DFT results

With r2SCAN, we obtain for Cs<sub>2</sub>Hg<sub>3</sub>Sn<sub>2</sub> (space group P-43m) a net spin moment of 0.00 μB per atom.